Computed values

Formula & Space group & System & Theory & Remark & Result \\
\hline
zinc blende magnesium telluride & - & +2.4% biaxial strain in the (001) plane & r2SCAN meta-GGA & - & energy relative to the unstrained cell 4.445 meV/atom; mean in-plane stress, positive in tension 0.857 GPa \\
tetragonal CsCl$_2$ & I4/mmm & -1% uniaxial strain along [100] & MACE-MPA-0 (machine-learned potential) & - & energy relative to the unstrained cell 0.174 meV/atom; uniaxial stress, positive in tension -0.125 GPa \\
hexagonal AlPd$_2$Y & P6$_3$/mmc & at 9 GPa & HSE12 & - & density of states within about 0.2 eV of the Fermi level 0.417 states/eV per atom \\
tetragonal TlAlK$_2$Te$_4$ & I-42m & - & r2SCAN+D3(BJ)-ATM & - & volume 33 Å³/atom \\
tetragonal FeSr$_2$O$_2$F$_2$ & I4/mmm & -3.6% uniaxial strain along [110], other dimensions held & GGA-PBEsol & doubtful; without LO-TO splitting & highest zone-center phonon frequency 551 cm-1 \\
rhombohedral ordered Mg$_{0.4}$Cd$_{0.2}$Zn$_{0.4}$O & R-3m & -0.75% uniaxial strain along [1-100] & GGA-PBEsol & - & lowest optical phonon at the zone centre (negative if imaginary) 71.80 cm⁻¹ \\
In2Al2P3As & Amm2 & - & HISS & - & calculated smallest direct gap 2.591 eV \\
tetragonal SnAu$_2$BeS$_4$ & I-4 & - & B1WC & - & calculated band gap 0.9 eV \\